At the PBE0-D3(BJ)//ωB97X-D3(BJ) level, the gas-phase oxidative addition of H2 to IrCl(CO)2 to form IrH2Cl(CO)2 (remark: the same calculation in ωB97M-V missed its lab check on activation energies) shows a 298 K enthalpy of the transition structure for elementary step 2 of 2 on the singlet PES relative to infinitely separated reactants of -27.4 kJ/mol.
According to PBEsol ΔSCF on r2SCAN geometries, S at the O position paired with Sn at the Si position (S(O)–Sn(Si)) in alpha-quartz silica (P3_221, no. 154) (charge 0, atom: S with 1 Si at 2.08 Å and 1 Sn at 2.31 Å, part of the defect) (remark: such values missed their lab check, which had only other elements) has a S 2p core-level binding energy shift relative to substitutional S on the O site in charge state 0 of 0.26 eV.
According to binary-encounter-Bethe (BEB) theory on Hartree-Fock orbitals with an ωB97M-V threshold, gaseous Ti(tBu)Cl3 (name: (tert-butyl)trichlorotitanium) (remark: not checked against measurements; Hartree-Fock's electronic state may differ from DFT's) has a maximum total electron-impact ionization cross section of 22.0 Å² and an incident electron energy at maximum ionization cross section of 75 eV.
According to RPBE//r2SCAN+rVV10, the reaction Mg(C5H5)2(g) + H* → MgC5H5* + C5H6(g) (exchange with a surface group; the molecule's C atom bonds to the surface group's H atom, and the rest of the molecule stays on the surface) at a surface N atom on Al0.25Ga0.75N(000-1) surface with hydrogen adatoms (H coverage of 3/4 monolayer, surface supercell of 1.04 nm²) (remark: not checked against measurements; one random arrangement of the alloy) has an adsorption energy before reaction (negative if bound) of 0.54 eV, a reaction energy from separated reactants to separated products of 0.28 eV and a reaction energy excluding product desorption (separated reactants to adsorbed products) of 1.61 eV.
At the a collision-limit estimate on ωB97M(2)//PBE0-D3(BJ) level, the gas-phase reaction Sc(nacnac)3 → Sc(nacnac)2 + nacnac (nacnac: N,N'-dimethyl-2,4-pentanediiminato) (remark: not checked against measurements; the functionals disagree widely) shows a log10(k∞,max/s⁻¹) at 200 °C of -26.5, a log10(k∞,max/s⁻¹) at 300 °C of -18.0 and a log10(k∞,max/s⁻¹) at 400 °C of -12.1.
According to HISS, Cl_O in a-InGaZnO4 (cooling rate 270 K/ps) (O site, d(O–Zn) = 1.89, 1.95, 2.10 Å and d(O–In) = 2.17 Å in the defect-free cell) (remark: a learned potential made the glass; not checked against measurements; one site in one model; includes a lasting rearrangement of the glass) has a (+/-) level's depth below the conduction band minimum of -0.01 eV.
At the r2SCAN + T-matrix and Boltzmann transport level, Fe at an interstitial site (Fe(i)) in cubic diamond (carbon) (charge state -1, 1 unpaired electron, free-carrier scattering neglected, defect concentration 1 × 10²⁰ cm⁻³) (remark: this method missed its lab check on dopants that give free carriers; leaves out scattering by the defect's spin or reorientation; rough, as its spin state depends on the k-points) shows a phonon thermal conductivity kph at room temperature for a Casimir length of 20 nm of 52.0 W/m·K, a phonon thermal conductivity kph at room temperature for a Casimir length of 100 nm of 109 W/m·K and a phonon thermal conductivity kph at room temperature for a Casimir length of 1000 nm of 160 W/m·K.
According to ωB97M-V/SMD//B3LYP-D4, HF2⁻ attack on SiH(SiH3)2–Br (molecular model of silicon after a halogen etch) in water with rupture of the Si–Br bond (extra explicit waters: 3, etchant: 1 M, mechanism: associative) (remark: this method missed its lab check; the change with temperature is unreliable) has an effective activation Gibbs energy at 80 °C (maximum rise above the lowest preceding minimum, reactants included) of 68.0 kJ/mol and a base-10 logarithm of the per-bond Eyring rate in s⁻¹ at 80 °C and an etchant concentration of 1 mol L⁻¹ of 2.8.
At the r2SCAN+rVV10 level, one CH4 molecule in Si4O5N2 in the amorphous state (at one cell's bottleneck, in a ring of 6 Si, 1 N and 5 O atoms, centred 1.97 Å from the nearest atom of the undisturbed glass, closest contact H to N 2.04 Å, at the transition state) (remark: a learned potential made the glass) shows an ω_harm of the guest (highest mode, fixed host) of 3360 cm⁻¹, a 2nd highest harmonic vibrational wavenumber of the guest in the rigid glass of 3310 cm⁻¹, a 3rd highest harmonic frequency of the guest (host atoms fixed) of 3240 cm⁻¹, a harmonic vibrational frequency of the guest's 4th highest mode with the glass atoms frozen of 3130 cm⁻¹, a harmonic vibrational frequency of the guest's 5th highest mode with the glass atoms frozen of 1650 cm⁻¹ and a harmonic vibrational frequency of the guest's 6th highest mode with the glass atoms frozen of 1520 cm⁻¹.
At the unimolecular rate theory on ωB97M-V//PBE0-D3(BJ) level, gaseous cyclo[CH2CH2CH2CH2CH2CH2CH2CH2] (partial pressure 10 Pa in 100 Pa of N2) (remark: this method missed its lab check on main-group rates; faster routes may be missing) shows a log k upper limit (base 10, k in s⁻¹) for total one-step unimolecular decomposition at 100 °C of -37.3, a log k upper limit (base 10, k in s⁻¹) for total one-step unimolecular decomposition at 200 °C of -25.7, a log k upper limit (base 10, k in s⁻¹) for total one-step unimolecular decomposition at 300 °C of -18.1, a log k upper limit (base 10, k in s⁻¹) for total one-step unimolecular decomposition at 400 °C of -12.8 and a lower bound on the temperature at which the total one-step unimolecular decomposition rate reaches 0.01 s⁻¹ of 765 °C.
According to ωB97M-V//ωB97X-D3(BJ), the fragmentation of gas-phase CF3CF2CHF2⁺ to CHF2⁺ and neutral C2F5 (parent molecule: 1,1,1,2,2,3,3-heptafluoropropane) (remark: not checked against measurements) has a dissociation energy (T = 0 K) of 0.80 eV.
At the scalar-relativistic MP2 level, the isolated neutral B–Mo diatomic system (most stable electronic state found, E = 0 for the dissociated atoms) (remark: not checked against measurements) shows an interaction energy at a separation of 0.125 Å of 9730.6 eV, an interaction energy at a separation of 0.15 Å of 7028.6 eV, an interaction energy at a separation of 0.2 Å of 4113.9 eV, an interaction energy at a separation of 0.25 Å of 2670.7 eV, an interaction energy at a separation of 0.3 Å of 1795.2 eV and an interaction energy at a separation of 0.35 Å of 1229.9 eV.
At the HSE06 hybrid DFT level, nitrogen substituting for oxygen in amorphous indium gallium zinc oxide (In:Ga:Zn = 5:1:3) (EF = EC, μ = ½E(N2) and ½E(O2), site with original d(O–Ga) = 1.79 Å, d(O–Zn) = 1.88 Å, d(O–In) = 2.10 Å) (remark: a learned potential made the glass; not checked against measurements, and a related check on crystals missed; a single hole may be bound too weakly; one site in one model) shows a formation energy in charge state 0 of 4.75 eV.
According to HSE06 on r2SCAN geometries, an O atom (bonded to 1 In, 2 Ga and 1 Zn; to 1 In and 2 Ga without the defect; 3.68 Å from the defect) at interstitial H (charge -1; as a hydroxyl; nearest metals Ga at 2.4 Å, Zn at 2.6 Å, Zn at 2.8 Å, In at 2.9 Å and Ga at 3.0 Å) in amorphous InGaZnO_x (In/Ga/Zn molar ratio 4/2/3) (remark: such values missed their lab check; a learned potential made the glass; metals trap two of the electrons, and in HSE06 such forms are almost never as stable as charge +1) has a ¹⁷O quadrupolar coupling constant C_Q of 2.62 MHz.
According to B2GP-PLYP-D3(BJ)//ωB97X-D3(BJ), the gas-phase dissociative electron attachment e⁻ + ZnMe(NSi2H6) → Zn(NSi2H6) + CH3⁻ (remark: not checked against measurements) has a reaction threshold energy from thermochemistry at 0 K of 3.22 eV.
At the r2SCAN on HSE06 geometries level, a Mo substitutional (Mo(Si)) in diamond cubic silicon (Fd-3m, no. 227) (charge 0, spin 1, about Td symmetry, nucleus: Mo with 4 Si at 2.44 to 2.45 Å, part of the defect and with the most spin) shows a net spin within the atom's Voronoi cell of 1.712 electrons.
According to r2SCAN meta-GGA, N on O's site in monoclinic HfO2 (P21/c) (charge -1, on the O site with 4 Hf at 2.14 to 2.25 Å) has an average Bader charge of 3 O atoms 3.0 Å from the defect center of -1.29 e, an O Bader charge (one atom, 3.3 Å from the defect center) of -1.30 e, an O QTAIM charge (single atom, 3.6 Å from the defect centre, lower-valued of 2 site types there) of -1.36 e, a Bader charge of one O atom 3.6 Å from the defect center (higher value of the 2 types at that distance) of -1.30 e, an O Bader charge (one atom, 4.0 Å from the defect center) of -1.30 e and an O Bader charge (one atom, 4.3 Å from the defect center) of -1.30 e.
At the r2SCAN-D4//ωB97X-D3(BJ) level, the gas-phase electron-impact dissociative ionization SOBr + e⁻ → Br⁺ + SO + 2e⁻ (remark: not checked against measurements) shows a reaction threshold energy from thermochemistry at 0 K of 13.78 eV.
According to rev-vdW-DF2, Ge_Ni in δ-Ni2Si(100) (Ni-terminated, 0.7 Å below the surface) (c > a > b cell setting, Ge does not stay on the site when relaxed) (remark: this method missed its lab check on pure metals; the clean slab may be magnetic) has an energy to replace one nickel atom with germanium, using solid germanium and ferromagnetic solid nickel as reservoirs of 0.12 eV.
According to r2SCAN+rVV10, a C atom (in CO; bonded to O, and to 4 W of the surface) of reacted tricarbonyl(1,3-cyclohexadiene)ruthenium (split into C8H8O2Ru (on W) and CO (on W)) on bare W(110) (coverage 0.88 per nm²) (remark: other products may be lower) has a C–O bond length of 1.25 Å, a shortest C–W_surf bond distance of 1.98 Å, a maximum C–W bond distance to the substrate of 2.76 Å and a perpendicular height above the outermost heavy atom of the adsorbate-free substrate of 1.4 Å.
At the PBE0-D3(BJ) on r2SCAN+rVV10 geometries level, one HF molecule in hydrogenated amorphous silicon-carbon alloy (a-SiC:H) with 42 at.% H (model composition Si40C44H60) (bottleneck of one cell, d(center–nearest atom) = 1.34 Å in the unperturbed host, guest–host d_min = 1.24 Å for H···H) (remark: not checked against measurements; the glass is a bond-switching model) shows an ETS − E_gas for permeation (TS: highest point of the easiest path through the glass, gas: free-gas reference state) of 0.15 eV and an energy barrier for diffusion along the easiest path through the glass (highest point minus lowest-energy site) of 0.51 eV.
At the ωB97M-V/SMD//B3LYP-D4 level, HF-mediated Sn–O bond scission in aqueous Sn(CH3)(OH)2-OSn(OH)2CH3 (a molecular model of a tin-oxo photoresist) (3 additional explicit water molecules, 1 M etchant, alternative to the lowest pathway found, incoming group binds to the metal first) (remark: this method missed its lab check; rough, as a constrained structure stands in for a saddle; the metal has fewer neighbors than in many solids, so may react far more easily than its film; the metal may hold too few waters; ωB97M-V's barriers on metals are below measured ones; forms with a further bridge, which can be much lower, were left out) shows an effective activation Gibbs energy at 25 °C (maximum rise above the lowest preceding minimum, reactants included) of 51.8 kJ/mol.
At the r2SCAN meta-GGA level, C_In at the (110) APB in InP (indium phosphide) (F-43m, no. 216) (after shear displacement parallel to the boundary plane, starting from the ideal structure, defect charge q = +1) (remark: not checked against measurements; the reference site may not be converged) shows a segregation energy at the site closest to the fault plane (negative = bound) of -0.975 eV.
According to rev-vdW-DF2, Al/Co-terminated CoAl(110) with one Co atom 0.2 Å below the surface replaced by Sb (optimized geometry has Sb off its nominal site) has a perpendicular height of antimony measured from the outermost atoms of the clean surface of 1.49 Å, an off-site displacement of Sb of 1.73 Å, a Sb–Al nearest-neighbour distance of 2.80 Å, a Sb–Co nearest-neighbour distance of 2.83 Å, a q_Bader(Sb) of -0.61 e and a maximum host-atom displacement of 0.15 Å.